Simulation summary

1. ScInTe3 (space group Cmc21, No. 36): HSE06+D3 ΔE_f -0.8 eV per atom
2. Cd3Zr2O7 (space group Cmc21, No. 36): DFT-HSE06 ΔE_f -2.3 eV per atom
3. β-copper pyroarsenate: r²SCAN+U ΔE_f -1.2 eV per atom
4. gallium(III) sulfide (space group P-3m1, No. 164): HSE06+D3 ΔE_f -0.7 eV per atom; vs experimental value: Ga2S3 (Cc): formation enthalpy = -122.8 kcal/mol (298 K)
5. La4InSb2 (space group I-42d, No. 122): r²SCAN+rVV10 ΔE_f -1.1 eV per atom
6. CaCrO3 (space group Pnma): DFT-PBEsol ΔE_f -2.5 eV per atom
7. CaIr2GaSi (space group P4/nmm, No. 129): DFT-r2SCAN ΔE_f -0.9 eV per atom
8. cadmium orthogermanate (space group Pnma, No. 62): DFT-HSE06 ΔE_f -1.4 eV per atom